{"compound": "Ni3Se4O10Cl2", "space_group": "C2/m", "method": "HSE06", "remark": "not the ground state", "calculated widest gap near the Fermi level [eV]": 4.487, "calculated gap between filled and empty levels [eV]": 4.487, "largest spin moment on one atom [μB]": 1.748}
{"compound": "PtCoO2", "space_group": "R-3m", "system": "W substituting for Pt, 1 in 7", "method": "vdW-DF-cx", "density of states within about 0.4 eV of the Fermi level [states/eV per atom]": 0.411, "spin polarisation near the Fermi level [%]": 12.75, "net spin moment of the cell [μB]": 1.574}
{"compound": "(1 1 0)-oriented TiZr₂HfN₄ surface", "space_group": "P4mm", "system": "film thickness 9.0 Å", "method": "r²SCAN", "mean distance to the nearest neighbour [Å]": 2.124, "distance between the film's outermost nuclei [Å]": 6.900, "shortest distance between two atoms [Å]": 1.978}
{"compound": "Y3Sb2S", "space_group": "P-3m1", "system": "(10-10) surface, 10.8 Å film", "method": "r²SCAN", "surface energy [J/m²]": 1.42}